{"formula": "post-reaction complex of the ligand exchange MoOF4 + AlH(CH3)2 → MoH(O)F3 + Al(CH3)2F in the gas phase", "case": "total electron spin 0", "xc": "PW6B95-D3(BJ)//ωB97X-D3(BJ)", "remark": "not checked against measurements", "H(298 K) − ΣH(free reactants, 298 K) [kJ mol⁻¹]": -207.6}
{"formula": "coincidence interface of Si-terminated CoSi2(111) with Ta-terminated WC-type TaN(0001)", "case": "commensurate 7:12 interface supercell, rotated 10.9°, TaN strained -2.2%/-2.2%", "xc": "DFT-PBEsol", "remark": "not checked against measurements; an idealized interface", "work of separation for cohesive failure in the CoSi2, leaving its interfacial layer bonded to the other side [J/m^2]": 3.07}
{"formula": "β-Ga2O3", "sg": "C2/m, no. 12", "case": "Ni incorporated on the Ga sublattice, octahedral Ga site, charge -1, 2 unpaired electrons, no free-carrier scattering, 1e20 defects/cm³", "xc": "PBEsol (partly with r2SCAN force constants) + T-matrix and Boltzmann transport", "remark": "the same calculation in r2SCAN missed its lab check on dopants that give free carriers; the defect's scattering is probably a little low; leaves out scattering by the defect's spin or reorientation", "mean phonon-defect scattering rate τ⁻¹ at a frequency of 1.5 THz [ns⁻¹]": 0.27, "mean phonon-defect scattering rate τ⁻¹ at a frequency of 2 THz [ns⁻¹]": 1.0, "mean phonon-defect scattering rate τ⁻¹ at a frequency of 3 THz [ns⁻¹]": 5.5, "mean phonon-defect scattering rate τ⁻¹ at a frequency of 4 THz [ns⁻¹]": 19, "mean phonon-defect scattering rate τ⁻¹ at a frequency of 6 THz [ns⁻¹]": 26}
{"formula": "fcc Ni", "case": "Co substitutional", "xc": "RPBE", "remark": "this method missed its lab check", "Ω_rel [Å³]": 0.0, "strain derivative of the formation energy under tensile biaxial strain in the (111) plane [meV/%]": 0, "strain derivative of the defect formation energy under uniaxial tension along [100] [meV/%]": 0}
{"formula": "rutile TiO2", "sg": "P42/mnm", "case": "Ga on Ti's site", "xc": "DFT-r2SCAN", "number of unpaired electrons (q = +1)": 0.0, "number of unpaired electrons (q = 0)": 1, "number of unpaired electrons (q = -1)": 0.0}
{"formula": "monoclinic HfO2(001) hydroxylated to 7.6 bridged OH groups/nm²", "case": "Hf atom (in Cl3Hf; bonded to 3 Cl, and to 3 O of the surface) of the adsorbed product of the step O-H* + HfCl4 → O-HfCl3* + HCl, coverage = 0.95/nm2", "xc": "HSE06 ΔSCF on r2SCAN+rVV10 geometries", "remark": "its lab check passed, but had no case like this; the product may have lower forms; less sure for a transition metal in a compound", "ΔEB(Hf 4f7/2) relative to the substrate line [eV]": 0.56}
{"formula": "non-crystalline SiO2 with 4.1 surface OH groups per square nanometer", "case": "full inhibitor layer of FC6H4NH2 (bound by FC6H4NH2 + OH* → C6H5NF* + H2O), 1.45 nm² supercell, coverage of 3.4 molecules/nm²", "xc": "HSE06-D3(BJ)//r2SCAN+rVV10", "remark": "r2SCAN+rVV10 missed its lab check on layers' densities and losses; one patch of a glass that a learned potential made; the full layer is unfavourable at 200 °C and 100 Pa; the slab has a lower form; this layer may not form", "mean ΔE_rxn per molecule [eV]": 0.06, "reaction energy for re-adsorption of the most weakly bound molecule [eV]": 0.19}
{"formula": "gaseous GeH2(OH)2", "case": "name: dihydroxygermane", "xc": "r2SCAN-D4//ωB97X-D3(BJ)", "remark": "not checked against measurements", "VIE [eV]": 10.75, "IE_ad [eV]": 10.23}